Ti7TaN8 [Fm-3m, cubic] / r2SCAN / calculated band gap Eg: 0.0 eV
LaIn5(BO3)6 [P-3, trigonal] / HSE06 / calculated band gap Eg: 4.7 eV
Ag3Hg [P2/m, monoclinic] / r2SCAN / calculated band gap Eg: 0.0 eV
Nb2Se9 [P-1, triclinic] / r2SCAN+rVV10 / calculated band gap Eg: 0.9 eV
LuCoGeO5 [Pbam, orthorhombic] / TASK / calculated band gap Eg: 1.6 eV
LiAlSi2As4 [I-4, tetragonal] / an optimally tuned hybrid with spin-orbit coupling / calculated band gap Eg: 1.9 eV
Pt3Ag2Au4 [Cm, monoclinic] / r2SCAN+rVV10 / calculated band gap Eg: 0.0 eV
Ca3AuI5 [P-3m1] / HSE06 / calculated band gap Eg: 1.0 eV
Na5Al32Ge4 [P-4m2, tetragonal] / r2SCAN+rVV10 / calculated band gap Eg: 0.0 eV
Si5As6O25 [R3, rhombohedral] / HSE06 / calculated band gap Eg: 4.7 eV
BiZn2O2(PO4) [Pnma, orthorhombic] / HSE06 / calculated band gap Eg: 4.5 eV
ScZrNiSi4Te2 [Cmmm, orthorhombic] / r2SCAN / calculated band gap Eg: 0.0 eV
KFe12Sn6 [P-31m, trigonal] / r2SCAN / calculated band gap Eg: 0.0 eV
Nb3VO10 [C2/c, monoclinic] / HSE06 / calculated band gap Eg: 3.6 eV
CaRuO4 [Pbcn, orthorhombic] / r2SCAN+rVV10 / calculated band gap Eg: 0.8 eV
Ba3ScHfZrO8F [P4mm, tetragonal] / HSE06 / calculated band gap Eg: 4.3 eV